{"formula": "CdRb2GeTe4", "sg": "I-42m, No. 121", "xc": "evGW0@PBEsol", "theoretical lowest direct bandgap [eV]": 2.150}
{"formula": "NbK2FrO4", "sg": "I-42m, No. 121", "case": "[110], [001] shear strain component = +4.5%", "xc": "r2SCAN", "theoretical lowest direct bandgap [eV]": 4.258}